Calculated properties

Task: estimate the MACE-MPA-0 (machine-learned potential) result for ordered MnSe₀.₅Te₀.₅ [P3m1] (remark: not the ground state).
Answer: bulk modulus 39 GPa

Task: estimate the SevenNet-l3i5+D3(BJ) (machine-learned potential) result for BaGaBO₃H₂ [P6₃/m].
Answer: bulk modulus 73 GPa